## KVOF4 in P21/c, (010) surface
the study of adsorption in HSE06 (starting from r²SCAN's structures) results
energy of adsorption of CO from the Heyd–Scuseria–Ernzerhof (HSE06) functional: -0.11 eV

## ZrPtCd in P63/mmc
r2SCAN results
theoretical Eg: 0.0 eV

## CaNi2Zn3 in P6/mmm
r2SCAN results
volume: 15 Å³/atom

## MgNi3O4 in Pm-3m, (100) face, on: cation
r²SCAN+U results
H2O adsorption energy at a metal or metalloid cation site: -0.63 eV
NH3 adsorption energy at a metal or metalloid cation site: -0.74 eV
H2O adsorption energy minus NH3 adsorption energy on a metal/metalloid cation: 0.11 eV

## GdCoSi in Pnma
r2SCAN results
magnetization M: 0.0 μB per atom

## Bi25GaO39 in P1
HSE06 results
E_form: -1.1 eV per atom

## Sn8O8(SO4)7(SeO4) in C2
r²SCANh results
theoretical Eg: 4.6 eV

## ZnBeGe2N4 in I-4, Mo on Ge's site
the study of a defect (r²SCAN, against HSE06's band edges) results
defect formation energy (DFE) with EF at the center of the band gap, under defect-favoring growth conditions: 1.68 eV
mid-gap defect formation energy minimised over sites and allowed chemical potentials: 1.48 eV

## alpha-thorium, (111) face
r2SCAN results
electron work function: 3.5 eV
measured: Th (Fm-3m): work function = 3.29 eV (photoelectric effect)

## Pr2AlTe in Cmcm
r2SCAN results
remark: 4f moments left out
magnetization M: 0.0 μB per atom

## Ba3Hf2O7 in I4/mmm
HSE06 results
HSE06 Fermi surface complexity factor for electrons: 2
smallest principal electron effective mass (HSE06): 0.47 m₀
maximum eigenvalue of the electron effective mass tensor at the HSE06 level: 5.44 m₀
smallest HSE06 direct gap between the first and second conduction bands near the band edge: 0.03 eV
assured Fermi surface complexity factor for electrons from HSE06: 2
assured electron density-of-states effective mass (HSE06): 1.06 m₀

## Sr8MgMn3Ge8O4S24 in I-4
r2SCAN results
density ρ: 3.37 g/cm3
energy relative to the most stable decomposition products: -3 meV atom⁻¹
atomization energy per atom: 4.39 eV per atom

## SrTm2S4 in Pnma, (001) surface
r2SCAN results
surface energy σ: 0.7 J m⁻²

## Cu2MgGeTe4 in I-42m, neutral missing tellurium atom (V_Te)
r²SCAN+rVV10 results
total magnetic moment change ΔM upon vacancy formation: 0.00 μ_B

## CuPS in Pnma
r2SCAN results
volume: 17 Å³/atom

## CaGa5 in P6/mmm, (10-11) face
r²SCAN+rVV10 results
surface energy σ: 0.6 J m⁻²